r2SCAN gives an In atom (with a share of the trapped electrons; neighbours O at 2.14, 2.17, 2.18 and 2.23 Å; nearest metal In at 2.70 Å; 1.75 Å from the defect) at an O vacancy (charge 0; the missing O was bonded to 2 In and 1 Zn; nearest metals In at 1.8 Å, In at 1.8 Å, Zn at 2.9 Å, Zn at 3.4 Å and Ga at 3.6 Å) in amorphous InGaZnO4 (remark: not checked against measurements; a learned potential made the glass; with the core hole its sign may differ) an In 1s binding energy shift without final-state effects, relative to the In average in the defect-free film of -0.30 eV and an initial-state chemical shift of the In 1s XPS binding energy from the same atom's defect-free value of 0.47 eV.